First-principles data

[r²SCAN] monoclinic strontium tantalum oxide Sr₃Ta₂O₈ (C2/c, #15): electron polaron mass = 9.7 m0
[r²SCAN] PbHgTc2O8 (R-3m): electric field gradient Vzz at Hg = -2.39 ×10²¹ V/m², asymmetry parameter of the electric field gradient at Hg = 0.00, absolute value of eQV_zz/h at the mercury nucleus = 22.4 MHz, highest pure quadrupole resonance frequency of mercury = 11.2 MHz
[r²SCAN + spin-orbit coupling] Fe2IrPt2 (Immm): orbital magnetic moment of iron with spins along the b axis = 0.072 μB, orbital magnetic moment of platinum with spins along the b axis = 0.025 μB, Fe orbital moment for magnetization along the c axis = 0.093 μB, Pt orbital moment for magnetization along the c axis = 0.064 μB
[HSE06] theta-Al2O3 (C2/m), Si on Al's site next to a vacancy of O: metastable E(+2/+1) - E_VBM = 1.90 eV, metastable E_CBM - E(+2/+1) = 4.67 eV, metastable E(−2/−3) - E_VBM = 6.21 eV, metastable E_CBM - E(−2/−3) = 0.37 eV
[r²SCAN + spin-orbit coupling] Sr2BN2F (Pnma), electrons: maximum power factor divided by relaxation time at 900 K with a Seebeck coefficient magnitude of at least 100 μV/K = 28 ×10¹⁰ W/(m K² s)
[HSE06 + spin-orbit coupling] Al0.375Ga0.625P0.5Sb0.5/Al0.75Ga0.25As0.375Sb0.625 on InP(001) (remark: the electron barrier from the first layer into the second and hole barrier from the first layer into the second missed their lab checks): CBO (Al₀.₇₅Ga₀.₂₅As₀.₃₇₅Sb₀.₆₂₅ relative to Al₀.₃₇₅Ga₀.₆₂₅P₀.₅Sb₀.₅) = 0.111 eV
[r²SCAN with HSE06 band edges] cubic barium platinum zirconium oxide Ba₂PtZrO₆ (Fm3̄m, #225), Ba_Pt defect, at the chemical potential limit most favorable to the defect (remark: further charges may be stable): formation energy (charge -1, Fermi level at VBM) = 6.90 eV, formation energy (charge -2, Fermi level at VBM) = 7.79 eV
[r²SCAN] Pd6PtIn2 (Fmmm): electric field gradient Vzz at Pt = 6.98 ×10²¹ V/m², asymmetry parameter of the electric field gradient at Pt = 0.87
[r²SCAN+rVV10] tetragonal dizirconium silicide (001) on a cubic silver oxide (100) substrate: interface dipole Δ = -1.14 eV
[r²SCAN] Zr5Ru3 (P4/mmm): interstitial electron count per f.u. = 0.25
[G0W0@PBE] orthorhombic Cu₂ZnSiS₄ (Pmn2₁, #31), r2SCAN-optimized structure: calculated minimum vertical gap between the valence and conduction bands = 2.69 eV; vs experiment: smallest direct gap = 3.32 eV (wurtz-stannite, 300 K)
[r²SCAN with HSE06 band edges] tetragonal silver bismuth fluoride AgBiF₄ (P4/mmm, #123), Zr_Bi defect, at the chemical potential limit most favorable to the defect (remark: further charges may be stable): formation energy (charge +1, Fermi level at VBM) = -0.88 eV
[r²SCAN + spin-orbit coupling] tetragonal Ti-Fe-Rh compound Ti₂FeRh (P4/mmm, #123): Fe orbital moment for magnetization along the c axis = 0.026 μB, orbital contribution to the Ti magnetic moment with spins oriented along the a axis = -0.011 μB, orbital contribution to the Fe magnetic moment with spins oriented along the a axis = 0.025 μB, orbital contribution to the Rh magnetic moment with spins oriented along the a axis = 0.012 μB
[r²SCAN+rVV10] monoclinic OsBr₃Cl (Cc, #9): electric field gradient Vzz at Os = 23.9 ×10²¹ V/m², asymmetry parameter of the electric field gradient at Os = 0.55, absolute value of eQV_zz/h at the osmium nucleus = 498 MHz, highest pure quadrupole resonance frequency of osmium = 261 MHz
[r²SCAN+rVV10] Cs3Hg2PaSe6 (C2/m): electric field gradient Vzz at Hg = -54.0 ×10²¹ V/m², asymmetry parameter of the electric field gradient at Hg = 0.00, absolute value of eQV_zz/h at the mercury nucleus = 505 MHz, highest pure quadrupole resonance frequency of mercury = 253 MHz, electric field gradient Vzz at Pa = -27.1 ×10²¹ V/m², asymmetry parameter of the electric field gradient at Pa = 0.38
[r²SCAN] orthorhombic yttrium nickel iridium silicide Y₂NiIrSi₄ (Amm2, #38), iridium-193 Mössbauer spectra: Ir quadrupole splitting = 0.54 mm/s, electric field gradient Vzz at Ir = 3.25 ×10²¹ V/m², asymmetry parameter of the electric field gradient at Ir = 0.68
[r²SCAN] Pd6PtIn (C2/m): minimum unscreened plasma energy over polarizations = 3.70 eV, lowest plasmon energy ħω_pl = 21.86 eV
[r²SCAN] monoclinic SrTiGe₂O₇ (C2, #5): √⟨u²⟩ per Cartesian component for Sr at 298 K = 0.088 Å, √⟨u²⟩ per Cartesian component for Ti at 298 K = 0.067 Å, √⟨u²⟩ per Cartesian component for Ge at 298 K = 0.064 Å, √⟨u²⟩ per Cartesian component for O at 298 K = 0.090 Å
[r²SCAN] orthorhombic Ta-Nb-Au compound Ta₅Nb₆Au (Immm, #71): electric field gradient Vzz at Au = -2.51 ×10²¹ V/m², asymmetry parameter of the electric field gradient at Au = 0.94, absolute value of eQV_zz/h at the gold nucleus = 33.2 MHz, highest pure quadrupole resonance frequency of gold = 18.9 MHz
[r²SCAN] rhombohedral Pd-Au-In compound PdAu₂In₂ (R3̄m, #166): electric field gradient Vzz at Au = 2.60 ×10²¹ V/m², asymmetry parameter of the electric field gradient at Au = 0.00
[r²SCAN] BaTi2O5 (C2): RMS atomic displacement (O, a axis, 298 K) = 0.079 Å, rms vibrational amplitude of O in the b direction at 298 K = 0.080 Å, √⟨u_c²⟩ of O at 298 K = 0.084 Å
[r²SCAN+rVV10] orthorhombic mercury cadmium sulfide Hg₂CdS₃ (Cmc2₁, #36): √⟨u²⟩ per Cartesian component for Hg at 298 K = 0.195 Å, √⟨u²⟩ per Cartesian component for Cd at 298 K = 0.150 Å, √⟨u²⟩ per Cartesian component for S at 298 K = 0.141 Å
[r²SCAN] monoclinic titanium gold carbide Ti₃AuC (P2₁/m, #11): electric field gradient Vzz at Au = -19.3 ×10²¹ V/m², asymmetry parameter of the electric field gradient at Au = 0.52, absolute value of eQV_zz/h at the gold nucleus = 255 MHz, highest pure quadrupole resonance frequency of gold = 133 MHz
[r²SCAN] hexagonal Ba-Au-Zn compound BaAuZn (P6̄m2, #187): absolute value of eQV_zz/h at the gold nucleus = 361 MHz, highest pure quadrupole resonance frequency of gold = 181 MHz